initially bare TiN(100) after substitution of 1.4 N/nm² by O, removal of one surface atom as Ti(g), 0.71 nm² slab cell; RPBE//r2SCAN+rVV10 (remark: not checked against measurements; an upper bound); removal energy of the most easily removed site found, with surface species providing any ligands 7.48 eV
CaF2 surface with (111) orientation, reaction Ca(NH3)* + 2 F* → Ca vacancy + CaF2(NH3)(g) at a top Ca atom (originally bonded to 7 F), 1.52 nm² slab cell; ωB97M-V//r2SCAN+rVV10 (remark: not checked against measurements); desorption energy (E_des) of the etch product 6.29 eV
gaseous PdBr, name: palladium monobromide; B2GP-PLYP-D3(BJ)//ωB97X-D3(BJ) (remark: not checked against measurements; includes a large, rough spin-orbit shift); vertical IP 9.32 eV; AIE 9.32 eV
gas-phase dissociative ionization e⁻ + CF3OCF=CF2 → CF2CFO + CF3⁺ + 2 e⁻, parent molecule: perfluoro(methyl vinyl ether); ωB97M-V//ωB97X-D3(BJ); thermochemical reaction threshold ΔE(0 K) 11.32 eV
Cd5Au3 (I4/mcm), r2SCAN-relaxed structure; HSE06; mean Fermi velocity v_F 14.3 ×10⁵ m/s
polar orthorhombic (Pca21) Hf0.5Zr0.5O2 with Sc on 6.25% of the cation sites and compensating vacancies on 1.56% of the O sites, (111) film at 0% biaxial strain, one quasi-random Hf15Zr15Sc2O63 cell, uniform polarization reversal with oxygen crossing the cation planes, through Pbcm; r2SCAN+rVV10; average anion displacement relative to the cations 0.704 Å; effective charge per anion over the polarization reversal path -2.02 e
bare Ru(0001), reaction SiH3(NiPr2) → SiH3* + NiPr2* (SiH3(NiPr2) = (diisopropylamino)silane), 1.01 nm² cell; optB88-vdW//r2SCAN+rVV10 (remark: r2SCAN+rVV10 missed its lab check on barriers); E_TS − E(separated reactants) -2.18 eV
benzaldehyde adsorbed on bare θ-TaN(0001), ending in Ta, associative (non-dissociative) adsorption at 1.12 nm⁻²; rev-vdW-DF2 (remark: the same calculation in r2SCAN+rVV10 missed its lab check; the surface is metastable, as it has a lower form); energy of adsorption, negative when adsorption is favorable -5.48 eV
2×1-reconstructed Si(001) with unrebonded SB steps, otherwise H-terminated, reaction Br* + H* → HBr(g) (recombinative desorption) at two neighbouring atoms of a step's edge (Ge-Br and Ge-H), in-plane supercell area 4.73 nm²; transition-state theory on r2SCAN+rVV10 (remark: this method missed its lab check on barriers; a spin crossing wasn't calculated; a state with two lone dangling bonds may have a lower, spin-polarized form; the products lie above the transition state; the saddle may be that of another motion); log k (base 10, s⁻¹), 400 °C -4.5; log k (base 10, s⁻¹), 600 °C -0.4; log k (base 10, s⁻¹), 800 °C 2.1; log k (base 10, s⁻¹), 1000 °C 3.9
Nb_Ru in RuAl(100) (Al-terminated, site depth 1.3 Å); rev-vdW-DF2; Nb height above the topmost atoms of the clean surface -1.47 Å; Nb offset from the lattice site 0.21 Å; closest niobium–ruthenium contact distance 2.53 Å; closest niobium–aluminum contact distance 2.70 Å; Bader charge on Nb 0.44 e; maximum host-atom displacement 0.30 Å
bare W(110), reaction [C5H4N]* + Hf(NMe2)4 → NMe2* + [C5H4N]Hf(NMe2)3* (Hf(NMe2)4 = tetrakis(dimethylamido)hafnium) at a full inhibitor layer of pyridine (bound by pyridine → C5H4N* + ½ H2; 4.7 per nm²), less one molecule per cell,, 1.48 nm² cell; optB88-vdW//r2SCAN+rVV10 (remark: not checked against measurements; from a constrained structure, not a true saddle; the true top may be higher); E_TS − E(separated reactants) 0.70 eV; activation energy from the adsorbed state 1.73 eV
net reaction MoO2Cl2(g) + 4SiHCl3(g) + 3H2(g) = MoSi2(s) + 2SiCl3OH(g) + 8HCl(g); optB88-vdW//rev-vdW-DF2 (remark: this method missed its lab check, putting depositions too far uphill); ΔE_elec of reaction 2.65 eV; Gibbs reaction energy at 200 °C, all gases at 1 bar each 1.53 eV; Gibbs reaction energy at 300 °C, all gases at 1 bar each 1.26 eV; Gibbs reaction energy at 400 °C, all gases at 1 bar each 0.99 eV
Sn-doped polar orthorhombic Hf0.5Zr0.5O2 (Pca2₁) with Sn on 6.25% of cation sites, zero stress, single Hf15Zr15Sn2O64 SQS, homogeneous polarization switching via the tetragonal phase; r2SCAN+rVV10 (remark: not checked against measurements); ferroelectric switching energy barrier 58.6 meV per formula unit; total energy change on polarization reversal with the dopant configuration frozen 1.2 meV per formula unit; P_s = ΔP/2 along the c axis 52.2 μC cm⁻²
amorphous InGaZnO4, O atom (bonded to 1 In and 2 Ga; 3.82 Å from the defect) at interstitial H (charge +1; as a hydroxyl; nearest metals In at 2.4 Å, Zn at 2.5 Å, Zn at 2.6 Å, In at 2.6 Å and Ga at 2.7 Å); LAK on r2SCAN geometries (remark: such values missed their lab check; a learned potential made the glass); nuclear quadrupole coupling constant C_Q of ¹⁷O 4.74 MHz
polar orthorhombic (Pca21) Hf0.5Zr0.5O2 with Eu on 6.25% of the cation sites and compensating vacancies on 1.56% of the O sites, stress-free, one quasi-random Hf15Zr15Eu2O63 cell, single domain, axis 1 the long one and 3 along the polarization as counted from fluorite; r2SCAN+rVV10 (remark: not checked against measurements); elastic tensor component C11 369 GPa; elastic tensor component C22 377 GPa; elastic tensor component C33 370 GPa; elastic tensor component C23 124 GPa; elastic tensor component C13 114 GPa; elastic tensor component C12 146 GPa
isolated neutral He–V atom pair, lowest electronic state found, unrestricted calculation; scalar-relativistic r2SCAN; expectation value of S² at a separation of 0.05 Å 8.78; expectation value of S² at a separation of 0.07 Å 8.77; expectation value of S² at a separation of 0.1 Å 8.76; expectation value of S² at a separation of 0.125 Å 8.75; expectation value of S² at a separation of 0.15 Å 8.75; expectation value of S² at a separation of 0.2 Å 8.75